A (2 1 1) slab of LaPd<sub>6</sub>ThS<sub>8</sub> [Pm-3, no. 200] was studied in RPBE, where its RPBE adsorption energy of OH equals -0.91 eV, its RPBE adsorption energy of H<sub>2</sub>O equals -0.68 eV and its E<sub>ads</sub>(OH) − E<sub>ads</sub>(H<sub>2</sub>O) (RPBE) equals -0.23 eV. A (1 1 1) slab of RhZnSb [F-43m, no. 216] was studied in RPBE, where its RPBE adsorption energy of OH equals 0.16 eV. Within RPBE, a (20-21) slab of Ag<sub>7</sub>Au<sub>11</sub>In<sub>2</sub> [P-3m1, no. 164] is found to have a RPBE adsorption energy of OH of 0.76 eV. Within RPBE, the (0001) surface of Nb4Au2TlCN [R3m] is found to have a RPBE adsorption energy of OH of 0.63 eV.